optB88-vdW//rev-vdW-DF2 gives adsorbed CHCN → adsorbed CHC + adsorbed N on θ-CuAl2(101) with Al/Cu termination (remark: not checked against measurements; the surface itself rearranges) a reaction energy (each species adsorbed separately) of -0.16 eV.

transition-state theory on r²SCAN+rVV10 predicts that a single cobalt atom on the (110) face of aluminum (remark: this method missed its lab check on barriers; the adatom is metastable, as it's lower once it enters or rearranges the surface; the prefactor is assumed, and may be tenfold off) has a rate per path of exchange with a surface atom (25 °C) of 73000 s⁻¹, a rate per path of exchange with a surface atom (100 °C) of 2.8e+06 s⁻¹, a rate per path of exchange with a surface atom (250 °C) of 1.9e+08 s⁻¹ and a rate per path of exchange with a surface atom (400 °C) of 1.9e+09 s⁻¹.